Calculated properties

crystal & system & theory & remark & net s spin on the atom (in its PAW sphere) [electrons] & net p spin on the atom (in its PAW sphere) [electrons] & net d spin on the atom (in its PAW sphere) [electrons] \\
\hline
amorphous InGaZnO4 of low density (4.75 g/cm³) & In atom (neighbours O at 2.02, 2.04, 2.10, 2.17 and 2.39 Å; nearest metal Zn at 2.95 Å; 4.6 Å from the defect) at interstitial H (charge 0; as H on metal; nearest metals In at 1.8 Å, Ga at 3.0 Å, Ga at 3.6 Å, Zn at 3.6 Å and Zn at 4.3 Å) & LAK on r²SCAN geometries & a learned potential made the glass; the structure isn't a minimum in HSE06; this form is never the stable one in HSE06 & -0.003 & 0.001 & 0.003 \\